[ωB97X-D3(BJ)] gaseous CBrI3⁺, doublet, rearranged, cation of: bromotriiodomethane: lowest Hirshfeld spin population on one I atom = 0.00, highest Hirshfeld spin population on one I atom = 0.49